First-principles data

We ran DD-PBE0 on rhombohedral F3 Na3 O3 W1 (R3) and found that its theoretical energy band gap is 8.57 eV.
We ran DD-RSH-CAM on B1 ZnO (under biaxial strain of +0.75% in the (110) plane) and found that its theoretical energy band gap is 3.61 eV. Measurements on unstrained ZnO (wurtzite, P63mc) find a band gap of 3.2 eV.